Calculated properties

According to HSE06, ordered PbS<sub>0.5</sub>Se<sub>0.5</sub> (I4<sub>1</sub>/amd, #141) has a volume of 27.9 Å³ per atom. At the r²SCAN level, Lu<sub>2</sub>SSe<sub>2</sub> (Immm, #71) shows a hole mass (harmonic mean over directions) of 0.381 m_e, a shear modulus (Hill average) of 35.30 GPa, a Young's modulus (Hill average) of 86.84 GPa, a Poisson's ratio (Hill average) of 0.230 and a longitudinal speed of sound in a polycrystal of 3.822 km/s. According to GFN1-xTB (tight binding), Pb5HgSe3Te3 (P3m1) (remark: doubtful: the cell is unstable against strain in DFT) has a shear modulus (Hill average) of 41.49 GPa, a Young's modulus (Hill average) of 107.9 GPa, an elastic constant C11 of 136.9 GPa, an elastic constant C12 of 47.88 GPa, an elastic constant C13 of 80.02 GPa and an elastic constant C33 of 122.5 GPa. At the GGA-PBEsol level, magnesium selenate (I-4, #82) (+1.5% biaxial strain in the (001) plane) shows an energy relative to the unstrained cell of 0.405 meV/atom and a mean in-plane stress, positive in tension of 0.225 GPa. According to r2SCAN+D3(BJ)+SOC, ordered Cd<sub>0.25</sub>Hg<sub>0.25</sub>Zn<sub>0.5</sub>Te<sub>0.5</sub>Se<sub>0.5</sub> (P2, #3) has a formation energy of -0.52 eV per atom. According to GGA-PBEsol, Al<sub>2</sub>As<sub>3</sub>B<sub>3</sub>Sb<sub>2</sub> (Imm2, #44) (at 4 GPa) has a lowest optical phonon at the zone centre (negative if imaginary) of 47.61 cm⁻¹. At the GGA-PBEsol level, Cu<sub>2</sub>HfSi<sub>2</sub> (I4/mmm, #139) shows a calculated band gap of 0.00 eV. According to MS1, TiMoN2 (I41/amd) has a density of states within about 0.2 eV of the Fermi level of 0.572 states/eV per atom. According to GGA-PBEsol, SrCaAuP (F-43m) (remark: without LO-TO splitting) has a highest zone-center phonon of 166 cm⁻¹. According to GGA-PBEsol, BeMg<sub>3</sub>S<sub>3</sub>Se (Cm, #8) (remark: doubtful) has a hole mass (harmonic mean over directions) of 0.719 m_e. At the GGA-PBEsol level, MoNbPdZr (F-43m, #216) shows an elastic Debye temperature of 343.6 K. At the GGA-PBEsol level, AsB<sub>2</sub>In<sub>2</sub>Sb<sub>3</sub> (P-4m2, #115) shows a lowest optical phonon at the zone centre (negative if imaginary) of 21.83 cm⁻¹. According to WC, CsNCO (R3m) has a formation energy of -1.05 eV per atom. According to PBEsol+SOC, Fr2RbH3 (I4/mmm) has a hole mass (harmonic mean over directions) of 0.613 m_e. According to r²SCAN, AuCl<sub>2</sub>IKRb<sub>3</sub> (Pm, #6) (remark: without LO-TO splitting) has a highest zone-center phonon of 131 cm⁻¹. At the SevenNet-l3i5 (machine-learned potential) level, Al<sub>2</sub>AsO<sub>8</sub>Ta (Cmmm, #65) (remark: without LO-TO splitting) shows a highest zone-center phonon of 859 cm⁻¹. According to r²SCAN, ordered Mg<sub>0.5</sub>Cd<sub>0.5</sub>S<sub>0.25</sub>Se<sub>0.75</sub> (P3m1, #156) (-1% biaxial strain in the (11-20) plane) (remark: without LO-TO splitting) has a highest zone-center phonon of 360 cm⁻¹. At the r²SCAN level, AgGa<sub>2</sub>In (Pmm2, #25) shows a density of 7.750 g/cm³, a mean distance to the nearest neighbour of 2.891 Å, a lattice constant a of 2.999 Å, a lattice constant b of 4.029 Å, a lattice constant c of 6.422 Å and a mean distance from the Ga site to its first shell of neighbours of 3.067 Å. According to GGA-PBEsol, VW<sub>3</sub> (Cmmm, #65) has a lowest optical phonon at the zone centre (negative if imaginary) of 98.61 cm⁻¹. According to HSE06, GaHf<sub>2</sub>N (P6<sub>3</sub>/mmc, #194) (remark: without LO-TO splitting) has a highest zone-center phonon of 544 cm⁻¹. At the r²SCAN level, ordered In<sub>0.25</sub>Ga<sub>0.25</sub>Al<sub>0.5</sub>P (I-4, #82) shows a lowest optical phonon at the zone centre (negative if imaginary) of 100.6 cm⁻¹, a mean lattice thermal conductivity at 300 K of 28.65 W/(m K), a lattice thermal conductivity across the c axis at 300 K of 29.41 W/(m K), a lattice thermal conductivity along the c axis at 300 K of 27.13 W/(m K) and a mean lattice thermal conductivity at 300 K with a single isotope of each element of 28.95 W/(m K). According to r²SCAN, AgMg2GaS4 (I-42m) has a volume of 22.1 Å³ per atom. According to GGA-PBEsol, NaScO2 (R-3m) (at 12 GPa) has a density of states within about 0.2 eV of the Fermi level of 0.806 states/eV per atom and a mean Fermi velocity of 1.878 10⁵ m/s. According to LDA, AsLaPRh<sub>2</sub> (I4mm, #107) has a volume of 17.4 Å³ per atom. According to TPSS, niobium germanium carbide MAX phase has a volume of 14.5 Å³ per atom. According to LDA (VWN), CdPtW (P4/nmm, #129) (+3% biaxial strain in the (001) plane, other dimensions held) has a density of states within about 0.2 eV of the Fermi level of 0.542 states/eV per atom. At the LDA level, OScSe (Cmce, #64) shows a formation energy of -2.58 eV per atom. At the mTASK level, F<sub>3</sub>MoNa<sub>3</sub>O<sub>3</sub> (R3, #146) (-4.5% biaxial strain in the (0001) plane) shows a calculated smallest direct gap of 5.450 eV. At the r²SCAN level, As<sub>2</sub>B<sub>3</sub>InSb<sub>2</sub> (R3m, #160) (remark: without LO-TO splitting) shows a highest zone-center phonon of 628 cm⁻¹. According to r²SCAN, AgIn<sub>2</sub>NaS<sub>2</sub>Te<sub>2</sub> (C2, #5) has a calculated band gap of 1.33 eV. At the LDA level, As<sub>2</sub>CaCo<sub>2</sub> (P-3m1, #164) shows a volume of 16.6 Å³ per atom. At the PET-OMat-S (machine-learned potential) level, ordered Sr<sub>2</sub>NCl<sub>0.5</sub>I<sub>0.5</sub> (R-3m, #166) shows a volume of 25.5 Å³ per atom.